V_O–2H cluster near the SiO2/4H-SiC(11-20) heterointerface, in the amorphous SiO2, 0.6 Å away from interface 1
functional: HSE06
remark: one site in one model; one charge is only metastable; the passivant doesn't stay bonded at the defect; this method missed its lab check
E(0/-1) − E_V in terms of the 4H-SiC valence band edge: 4.26 eV
E(0/-2) − E_V in terms of the 4H-SiC valence band edge: 3.82 eV